Calculated properties

[HSE06 on r2SCAN+rVV10 geometries] zinc blende Ga₀.₇₅Sc₀.₂₅N doped with 4.17% Lu on the cation sites, fully relaxed Ga₃₄Sc₁₂Lu₂N₄₈ supercell, one special quasi-random structure (remark: not checked against measurements): valence band offset relative to the wurtzite phase (anion-aligned) = -0.12 eV, ΔCBM vs. wurtzite, anion alignment = -0.21 eV
[HSE06 on r2SCAN+rVV10 geometries] Al₀.₇₅Sc₀.₂₅N, layered hexagonal, buckling suppressed by constraint, B dopant on 8.33% of cation sites, fully relaxed Al₃₂Sc₁₂B₄N₄₈ supercell, one special quasi-random structure (remark: not checked against measurements): valence band offset relative to the wurtzite phase (anion-aligned) = 0.44 eV, ΔCBM vs. wurtzite, anion alignment = -0.23 eV